Calculated properties

| formula | space group | lab value | theory | result |
|---|---|---|---|---|
| karrooite (MgTi2O5) | Cmcm | density 3.58 g/cm³ | r²SCAN | ρ_calc 3.66 g/cc; E_hull (compound itself excluded from the hull) -2 meV per atom; cohesive energy 6.44 eV per atom |
| yttrium oxyselenide | P-3m1 | - | optB86b-vdW | ρ_calc 5.58 g/cc; E_hull (compound itself excluded from the hull) -88 meV per atom |
| TlCa6Li2 | P-62m | - | r²SCAN | ρ_calc 2.35 g/cc; E_hull (compound itself excluded from the hull) 48 meV per atom; cohesive energy 2.09 eV per atom; N(EF) 0.76 per eV per atom |
| DyRb5O4 | Pbca | - | r²SCAN | ρ_calc 4.38 g/cc; E_hull (compound itself excluded from the hull) 7 meV per atom |
| Al15Ir24La8Si | Cmm2 | - | GGA-PBEsol | ρ_calc 12.37 g/cc; E_hull (compound itself excluded from the hull) 57 meV per atom; N(EF) 0.63 per eV per atom |
| GaV3O | Cmcm | - | r²SCAN | ρ_calc 6.36 g/cc; E_hull (compound itself excluded from the hull) 102 meV per atom; cohesive energy 4.92 eV per atom; N(EF) 0.21 per eV per atom |
| antiperovskite CuCo3N | - | - | r²SCAN | ρ_calc 8.19 g/cc; E_hull (compound itself excluded from the hull) 51 meV per atom; cohesive energy 4.52 eV per atom; N(EF) 0.34 per eV per atom |
| CrNaCs2F6 | R-3m | - | r2SCAN+rVV10 | ρ_calc 4.58 g/cc; E_hull (compound itself excluded from the hull) -48 meV per atom; cohesive energy 4.38 eV per atom |